2H-AlN, Re replacing Al, net spin 1 μB at charge -1 and 0 μB at charge -2, in a metastable form at charge -1 / DD-r2SCAN (remark: a lower electronic state was found; such values missed their lab check) / vertical emission energy if radiative (electron capture at charge -1) 0.41 eV / vertical photoionization energy (electron release from charge -2) 2.39 eV / vertical emission energy if radiative (hole capture at charge -2) 4.26 eV / vertical photoionization energy (hole release from charge -1) 6.23 eV
B1 MgO, Tc replacing Mg, net spin 2 μB at charge +3 and 3 μB at charge +2 / DD-r2SCAN (remark: such values missed their lab check) / vertical emission energy if radiative (electron capture at charge +3) 6.60 eV / vertical photoionization energy (hole release from charge +3) 2.02 eV
zircon-type HfSiO4, Cu replacing Hf, net spin 2 μB at charge -1 and 1 μB at charge -2 / r²SCAN (remark: such energies were too low in their lab check) / vertical emission energy if radiative (electron capture at charge -1) 3.60 eV / vertical photoionization energy (electron release from charge -2) 5.54 eV / vertical emission energy if radiative (hole capture at charge -2) 0.45 eV / vertical photoionization energy (hole release from charge -1) 2.39 eV
4H-SiC, complex of Sc replacing Si and vanadium replacing Si, on the quasi-cubic site of Si and the quasi-cubic site of Si, net spin 1 μB at charge -1 and 2 μB at charge -2 / DD-r2SCAN (remark: the pair isn't bound at some charges; such values missed their lab check) / vertical emission energy if radiative (electron capture at charge -1) 0.31 eV / vertical photoionization energy (electron release from charge -2) 1.13 eV / vertical emission energy if radiative (hole capture at charge -2) 2.37 eV / vertical photoionization energy (hole release from charge -1) 3.19 eV
α-quartz SiO2 (P3221), vacancy of O next to a vacancy of O, net spin 1 μB at charge +3 and 0 μB at charge +2, in a metastable form at charge +2 / HSE (remark: one charge is never the lowest (negative U); an unsure charge correction; such energies were too low in their lab check) / vertical emission energy if radiative (electron capture at charge +3) 3.15 eV / vertical photoionization energy (electron release from charge +2) 7.73 eV / vertical emission energy if radiative (hole capture at charge +2) 0.09 eV / vertical photoionization energy (hole release from charge +3) 4.67 eV
zircon-type ZrSiO4, N replacing O, net spin 1 μB at charge +2 and 0 μB at charge +1, in a metastable form at charge +2 / HSE (remark: one charge is never the lowest (negative U); the same atoms are lower as another defect; such energies were too low in their lab check) / vertical emission energy if radiative (electron capture at charge +2) 4.04 eV / vertical photoionization energy (hole release from charge +2) 2.42 eV
monoclinic HfO2 (P21/c), Ba on Hf's site next to a vacancy of O, on the O site with 3 Hf neighbours at a mean 2.08 Å, net spin 0 μB at charge +2 and 1 μB at charge +1 / HISS (remark: one charge is never the lowest (negative U); such values missed their lab check) / vertical emission energy if radiative (electron capture at charge +2) 0.31 eV
alpha-GaN, Ta in an interstitial position, net spin 0 μB at charge +3 and 1 μB at charge +2 / DD-r2SCAN (remark: the same atoms are lower as another defect; such values missed their lab check) / vertical emission energy if radiative (electron capture at charge +3) 0.64 eV / vertical photoionization energy (electron release from charge +2) 1.96 eV / vertical emission energy if radiative (hole capture at charge +2) 1.73 eV / vertical photoionization energy (hole release from charge +3) 3.05 eV
wurtzite ZnO (P6_3mc), complex of N replacing O and a Zn monovacancy, net spin 1 μB at charge 0 and 2 μB at charge -1, in a metastable form at charge 0 / HSE (remark: one charge is never the lowest (negative U); may be a broken-symmetry spin state; such energies were too low in their lab check) / vertical emission energy if radiative (electron capture at charge 0) 0.95 eV / vertical photoionization energy (electron release from charge -1) 2.37 eV / vertical emission energy if radiative (hole capture at charge -1) 0.17 eV / vertical photoionization energy (hole release from charge 0) 1.60 eV
alpha-Al2O3, interstitial Al, net spin 1 μB at charge +2 and 0 μB at charge +1 / DD-r2SCAN (remark: one charge is never the lowest (negative U); such values missed their lab check) / vertical emission energy if radiative (electron capture at charge +2) 0.71 eV / vertical photoionization energy (electron release from charge +1) 4.71 eV / vertical emission energy if radiative (hole capture at charge +1) 5.44 eV / vertical photoionization energy (hole release from charge +2) 9.44 eV
diamond cubic Si (Fd-3m), complex of substitutional Bi and interstitial Si, net spin 0 μB at charge +3 and 1 μB at charge +2 / HSE (remark: one charge is never the lowest (negative U); the pair isn't bound at some charges; such energies were too low in their lab check) / vertical emission energy if radiative (electron capture at charge +3) 0.64 eV / vertical photoionization energy (electron release from charge +2) 1.13 eV / vertical photoionization energy (hole release from charge +3) 0.50 eV
monoclinic ZrO2 (P21/c), Sb on Zr's site, net spin 0 μB at charge +1 and 1 μB at charge 0 / DD-r2SCAN (remark: one charge is never the lowest (negative U); such values missed their lab check) / vertical emission energy if radiative (electron capture at charge +1) 0.50 eV / vertical photoionization energy (electron release from charge 0) 3.56 eV
tetragonal SrTiO3 (I4/mcm), Ir on Ti's site, net spin 1 μB at charge 0 and 0 μB at charge -1 / HISS (remark: depends on the cell's size; may include a distortion of the host itself; such values missed their lab check) / vertical emission energy if radiative (electron capture at charge 0) 0.81 eV / vertical photoionization energy (electron release from charge -1) 2.61 eV / vertical emission energy if radiative (hole capture at charge -1) 1.44 eV / vertical photoionization energy (hole release from charge 0) 3.25 eV
rutile GeO2, Mo replacing Ge, net spin 1 μB at charge +1 and 2 μB at charge 0 / HSE (remark: such energies were too low in their lab check) / vertical emission energy if radiative (electron capture at charge +1) 0.46 eV / vertical photoionization energy (electron release from charge 0) 2.16 eV / vertical emission energy if radiative (hole capture at charge 0) 1.61 eV / vertical photoionization energy (hole release from charge +1) 3.31 eV
Si2N2O (Cmc21), Cu on Si's site, net spin 4 μB at charge +1 and 3 μB at charge 0 / HSE (remark: such energies were too low in their lab check) / vertical emission energy if radiative (electron capture at charge +1) 5.31 eV / vertical photoionization energy (hole release from charge +1) 1.28 eV
cubic Y2O3 (Ia-3), Sb on Y's site, on the Y site with 6 O neighbours at a mean 2.28 Å, net spin 0 μB at charge +2 and 1 μB at charge +1 / r²SCAN (remark: one charge is never the lowest (negative U); such energies were too low in their lab check) / vertical emission energy if radiative (electron capture at charge +2) 0.67 eV / vertical photoionization energy (electron release from charge +1) 3.38 eV